{"compound": "Ga2Rh2Y", "space_group": "No. 129", "method": "DFT (r2SCAN)", "ε2 at 3 eV excluding the intraband (Drude) term": 10, "ε2 at 5 eV excluding the intraband (Drude) term": 6.1}
{"compound": "AlInO2", "space_group": "No. 166", "method": "DFT (r2SCAN)", "ε2 at 3 eV excluding the intraband (Drude) term": 12, "ε2 at 5 eV excluding the intraband (Drude) term": 3.8}
{"compound": "LaTa2N4", "space_group": "Cmcm", "method": "DFT (r2SCAN)", "ε2 at 0.5 eV excluding the intraband (Drude) term": 1.0, "ε2 at 0.75 eV excluding the intraband (Drude) term": 1.6, "ε2 at 1 eV excluding the intraband (Drude) term": 1.6, "ε2 at 1.25 eV excluding the intraband (Drude) term": 6.0, "ε2 at 1.5 eV excluding the intraband (Drude) term": 9.2, "ε2 at 2 eV excluding the intraband (Drude) term": 6.8}
{"compound": "Y3Cu3Zn8", "space_group": "Immm", "method": "DFT (r2SCAN)", "ε2 at 3 eV excluding the intraband (Drude) term": 8.6, "ε2 at 5 eV excluding the intraband (Drude) term": 7.5}
{"compound": "Sr3Ge2Si2", "space_group": "Immm", "method": "DFT (r2SCAN)", "ε2 at 0.5 eV excluding the intraband (Drude) term": 25, "ε2 at 0.75 eV excluding the intraband (Drude) term": 27, "ε2 at 1 eV excluding the intraband (Drude) term": 17, "ε2 at 1.25 eV excluding the intraband (Drude) term": 9.4, "ε2 at 1.5 eV excluding the intraband (Drude) term": 5.9, "ε2 at 2 eV excluding the intraband (Drude) term": 5.5}
{"compound": "AlGaMgGe", "space_group": "No. 160", "method": "DFT (r2SCAN)", "ε2 at 3 eV excluding the intraband (Drude) term": 29, "ε2 at 5 eV excluding the intraband (Drude) term": 5.6}
{"compound": "In2Pt3Ge", "space_group": "No. 63", "method": "DFT (r2SCAN)", "ε2 at 3 eV excluding the intraband (Drude) term": 9.9, "ε2 at 5 eV excluding the intraband (Drude) term": 8.6}
{"compound": "α-Tl", "method": "DFT (r2SCAN)", "ε2 at 0.5 eV excluding the intraband (Drude) term": 32, "ε2 at 0.75 eV excluding the intraband (Drude) term": 32, "ε2 at 1 eV excluding the intraband (Drude) term": 34, "ε2 at 1.25 eV excluding the intraband (Drude) term": 33, "ε2 at 1.5 eV excluding the intraband (Drude) term": 36, "ε2 at 2 eV excluding the intraband (Drude) term": 20}
{"compound": "NbLi2O3", "space_group": "No. 71", "method": "DFT (r2SCAN)", "ε2 at 0.5 eV excluding the intraband (Drude) term": 0.12, "ε2 at 0.75 eV excluding the intraband (Drude) term": 0.07, "ε2 at 1 eV excluding the intraband (Drude) term": 0.08, "ε2 at 1.25 eV excluding the intraband (Drude) term": 0.08, "ε2 at 1.5 eV excluding the intraband (Drude) term": 0.07, "ε2 at 2 eV excluding the intraband (Drude) term": 0.06}
{"compound": "Ag2Zn2Ga3", "space_group": "C2/m", "method": "DFT (r2SCAN)", "ε2 at 3 eV excluding the intraband (Drude) term": 11, "ε2 at 5 eV excluding the intraband (Drude) term": 2.8}
{"compound": "YMgAl", "space_group": "Imma", "method": "DFT (r2SCAN)", "ε2 at 0.5 eV excluding the intraband (Drude) term": 70, "ε2 at 0.75 eV excluding the intraband (Drude) term": 39, "ε2 at 1 eV excluding the intraband (Drude) term": 26, "ε2 at 1.25 eV excluding the intraband (Drude) term": 21, "ε2 at 1.5 eV excluding the intraband (Drude) term": 23, "ε2 at 2 eV excluding the intraband (Drude) term": 20}
{"compound": "In2Pd8Mg", "space_group": "No. 12", "method": "DFT (r2SCAN)", "ε2 at 0.5 eV excluding the intraband (Drude) term": 83, "ε2 at 0.75 eV excluding the intraband (Drude) term": 41, "ε2 at 1 eV excluding the intraband (Drude) term": 34, "ε2 at 1.25 eV excluding the intraband (Drude) term": 27, "ε2 at 1.5 eV excluding the intraband (Drude) term": 23, "ε2 at 2 eV excluding the intraband (Drude) term": 17}
{"compound": "Sn2Ga2Ba3", "space_group": "No. 71", "method": "DFT (r2SCAN)", "ε2 at 0.5 eV excluding the intraband (Drude) term": 3.0, "ε2 at 0.75 eV excluding the intraband (Drude) term": 9.0, "ε2 at 1 eV excluding the intraband (Drude) term": 12, "ε2 at 1.25 eV excluding the intraband (Drude) term": 14, "ε2 at 1.5 eV excluding the intraband (Drude) term": 13, "ε2 at 2 eV excluding the intraband (Drude) term": 15}
{"compound": "AgZr4Hf", "space_group": "No. 123", "method": "DFT (r2SCAN)", "ε2 at 3 eV excluding the intraband (Drude) term": 14, "ε2 at 5 eV excluding the intraband (Drude) term": 7.1}
{"compound": "InRh6U", "space_group": "No. 123", "method": "DFT (r2SCAN)", "ε2 at 3 eV excluding the intraband (Drude) term": 22, "ε2 at 5 eV excluding the intraband (Drude) term": 8.9}
{"compound": "Au8Ge2Bi", "space_group": "C2/m", "method": "DFT (r2SCAN)", "ε2 at 3 eV excluding the intraband (Drude) term": 10, "ε2 at 5 eV excluding the intraband (Drude) term": 5.8}
{"compound": "Al3RuCo2", "space_group": "No. 123", "method": "DFT (r2SCAN)", "ε2 at 3 eV excluding the intraband (Drude) term": 9.4, "ε2 at 5 eV excluding the intraband (Drude) term": 6.6}
{"compound": "Pt2IrMg6", "space_group": "No. 164", "method": "DFT (r2SCAN)", "ε2 at 3 eV excluding the intraband (Drude) term": 9.4, "ε2 at 5 eV excluding the intraband (Drude) term": 5.3}
{"compound": "Zn6Ce2Ge3", "space_group": "No. 189", "method": "DFT (r2SCAN)", "ε2 at 0.5 eV excluding the intraband (Drude) term": 24, "ε2 at 0.75 eV excluding the intraband (Drude) term": 24, "ε2 at 1 eV excluding the intraband (Drude) term": 23, "ε2 at 1.25 eV excluding the intraband (Drude) term": 26, "ε2 at 1.5 eV excluding the intraband (Drude) term": 28, "ε2 at 2 eV excluding the intraband (Drude) term": 32}
{"compound": "Pt2Ta3Ti3", "space_group": "No. 155", "method": "DFT (r2SCAN)", "ε2 at 3 eV excluding the intraband (Drude) term": 14, "ε2 at 5 eV excluding the intraband (Drude) term": 13}
{"compound": "Sc4Ag2ZnGa", "space_group": "R-3m", "method": "DFT (r2SCAN)", "ε2 at 0.5 eV excluding the intraband (Drude) term": 26, "ε2 at 0.75 eV excluding the intraband (Drude) term": 8.4, "ε2 at 1 eV excluding the intraband (Drude) term": 9.7, "ε2 at 1.25 eV excluding the intraband (Drude) term": 14, "ε2 at 1.5 eV excluding the intraband (Drude) term": 13, "ε2 at 2 eV excluding the intraband (Drude) term": 13}
{"compound": "AlMgSr3", "space_group": "No. 63", "method": "DFT (r2SCAN)", "ε2 at 3 eV excluding the intraband (Drude) term": 5.1, "ε2 at 5 eV excluding the intraband (Drude) term": 1.7}
{"compound": "AgPt5As", "space_group": "No. 123", "method": "DFT (r2SCAN)", "ε2 at 3 eV excluding the intraband (Drude) term": 13, "ε2 at 5 eV excluding the intraband (Drude) term": 6.3}
{"compound": "Sr2Pd2Sn3", "space_group": "C2/m", "method": "DFT (r2SCAN)", "ε2 at 3 eV excluding the intraband (Drude) term": 8.9, "ε2 at 5 eV excluding the intraband (Drude) term": 6.5}